{"formula": "wurtzite ZnO", "sg": "P63mc, hexagonal", "case": "zinc-site manganese, 1×10^20 uncharged defects per cm³, each with 5 unpaired electrons, mean over directions", "xc": "HSE06 (partly with r²SCAN force constants) + T-matrix and Boltzmann transport", "remark": "the same calculation in r2SCAN missed its lab check; leaves out scattering by the defect's spin or reorientation", "lattice thermal conductivity at 300 K with defect scattering from the mass difference only [W m-1 K-1]": 53.7, "lattice thermal conductivity κL at 300 K including only the force-constant perturbation of the defect [W m-1 K-1]": 51.8}
{"formula": "aqueous Si–N bond breaking in Si(NHSiH3)(OH)2–NHSiH3 (model cluster for silicon nitride) by the HO2⁻ ion without breaking its O–O bond", "case": "associative pathway, 3 additional explicit waters, etchant concentration 1 mol/L", "xc": "ωB97M-V/SMD//B3LYP-D4", "remark": "this method missed its lab check; ωB97M-V's Si-N barriers are far below those from measured etch rates", "gas-phase electronic energy term in the Gibbs free energy barrier ΔG‡ at 25 °C [kJ mol⁻¹]": 46.5, "contribution of implicit solvation to the free energy of activation at 25 °C [kJ mol⁻¹]": 9.0, "zero-point correction to the Gibbs free energy barrier at 25 °C [kJ mol⁻¹]": -3.6, "thermal enthalpy contribution to the Gibbs free energy of activation at 25 °C [kJ mol⁻¹]": -6.3, "-TΔS term in the Gibbs free energy barrier at 25 °C [kJ mol⁻¹]": 14.9}
{"formula": "clean α-Al2O3(0001) surface", "case": "N atom (bonded to H and 2 C, and to Al of the surface) of intact adsorbed HNEt2, 0.73 nm⁻² coverage", "xc": "r²SCAN ΔSCF on r²SCAN+rVV10 geometries", "N 1s binding energy (referenced to the vacuum level of the adsorbate-free surface, calibrated to one measured line) [eV]": 405.82}
{"formula": "Ce-substituted Pca2₁ Hf0.5Zr0.5O2, 6.25% of cation sites", "case": "Hf15Zr15Ce2O64 SQS (one configuration), (001) film strained biaxially by +3%, collective polarization reversal with role reversal of polar and spacer layers", "xc": "DFT-r2SCAN", "remark": "not checked against measurements", "polarisation switching barrier [meV per formula unit]": 1.2, "ΔE(reversed − initial), same dopant site occupancy [meV per formula unit]": -0.3, "Ps along c (ΔP/2) [μC/cm²]": 34.2}